r2SCAN+rVV10 predicts that Sr2PbCl6 (P42/mnm) has a minimum Sr–Cl interatomic distance of 2.87 Å and a minimum Pb–Cl interatomic distance of 2.88 Å. r²SCAN predicts that the Sc-Mg-Ni compound ScMg$_2$Ni (Cmcm, #63) has a minimum Sc–Ni interatomic distance of 2.53 Å and a minimum Mg–Ni interatomic distance of 2.63 Å. r²SCAN predicts that the V-Rh compound VRh$_3$ (P6$_3$/mmc, #194) has a minimum V–Rh interatomic distance of 2.64 Å. r2SCAN+U gives Na$_5$Li$_4$Ti$_5$O$_{14}$ (sodium lithium titanium oxide) (P1, #1) a minimum Ti–O interatomic distance of 1.88 Å, a minimum Li–O interatomic distance of 2.04 Å and a minimum Na–O interatomic distance of 2.23 Å. r²SCAN predicts that the Ca-Au-Zn compound Ca$_4$Au$_5$Zn$_3$ (Pm, #6) has a minimum Au–Zn interatomic distance of 2.57 Å, a smallest gold–gold separation d$_{min}$ of 2.77 Å and a minimum Ca–Au interatomic distance of 3.04 Å. r²SCAN gives the Sr-Ga-Al compound Sr$_6$GaAl (I4/mmm, #139) a minimum Sr–Al interatomic distance of 3.41 Å, a minimum Sr–Ga interatomic distance of 3.41 Å and a smallest strontium–strontium separation d$_{min}$ of 3.73 Å. r²SCAN predicts that the Sc-Ru-Bi compound ScRu$_2$Bi (Fm-3m, #225) has a minimum Ru–Bi interatomic distance of 2.80 Å and a minimum Sc–Ru interatomic distance of 2.80 Å. r²SCAN gives Cs4La3YO8 (R-3m) a minimum Y–O interatomic distance of 2.36 Å, a minimum La–O interatomic distance of 2.44 Å and a minimum Cs–O interatomic distance of 3.10 Å. r²SCAN gives Pd4Au3 (Immm) a smallest palladium–palladium separation d$_{min}$ of 2.80 Å and a minimum Pd–Au interatomic distance of 2.81 Å. r2SCAN+rVV10 predicts that C4H8N2OS (P21/c) has a minimum H–N interatomic distance of 1.01 Å, a minimum C–H interatomic distance of 1.09 Å, a minimum C–O interatomic distance of 1.23 Å, a minimum C–N interatomic distance of 1.32 Å and a minimum C–S interatomic distance of 1.68 Å. r2SCAN+rVV10 gives C$_{24}$H$_{22}$O$_4$ (P-1, #2) a minimum C–H interatomic distance of 1.08 Å, a minimum C–O interatomic distance of 1.23 Å and a smallest carbon–carbon separation d$_{min}$ of 1.38 Å. r²SCAN gives the Ba-Sr-Ga compound Ba$_8$Sr$_2$Ga (C2/m, #12) a minimum Ba–Ga interatomic distance of 3.31 Å, a smallest barium–barium separation d$_{min}$ of 3.89 Å and a minimum Ba–Sr interatomic distance of 4.27 Å.